First-principles data

Crystal  Space group  System  Functional  Remark  Result
cubic BN  -  vanadium incorporated on the B sublattice, charge +1, spin 1/2, about D2d symmetry, nucleus: B with 4 N at 1.56 to 1.57 Å, 3.62 Å from the atom with the most spin, mean of 2 alike  r2SCAN on HSE06 geometries  -  e²qQ/h for ¹¹B -0.13 MHz; site spin magnetisation (Voronoi-cell integration) 0.000 electrons
GaN  -  B incorporated on the Ga sublattice adjacent to F incorporated on the N sublattice (BGa–FN), charge +1, spin 1/2, about C1 symmetry, nucleus: B with 3 N at 1.53 Å, part of the defect, 3.71 Å from the atom with the most spin  r2SCAN on HSE06 geometries  this charge is never the stable one  e²qQ/h for ¹¹B 3.66 MHz; site spin magnetisation (Voronoi-cell integration) 0.004 electrons
beta-Si3N4  P63/m  B on Si's site next to Ge on Si's site, charge 0, spin 1/2, about Cs symmetry, nucleus: B with 4 N at 1.58 to 1.69 Å, part of the defect, 1.69 Å from the atom with the most spin  HSE  -  e²qQ/h for ¹¹B 1.04 MHz; EFG asymmetry parameter η 0.17; site spin magnetisation (Voronoi-cell integration) -0.012 electrons; Ns↑ − Ns↓ in the atom's PAW sphere -0.003 electrons; p-projected spin magnetization within the atom's PAW sphere -0.012 electrons